Calculated properties

Compound; Case; Theory; Remark; Fermi-referenced Ru 3d5/2 XPS binding energy calibrated to a single measured peak [eV]; Ru 3d5/2 relative binding energy (substrate line set to zero) [eV]
Ru(0001)-p(2×2)-O (θ = 1/4, hcp sites); "surface Ru atom (bonded to O and 9 Ru, and to F of the adsorbate; 1.1 Å below the adsorbate-free surface's top heavy atom) beside intact adsorbed MoF6, coverage 0.99 per nm²"; RPBE ΔSCF on r²SCAN+rVV10 geometries; "its lab check passed, but had no case like this; partly dissociated, with a bond stretched by over 18%"; 280.23; 0.23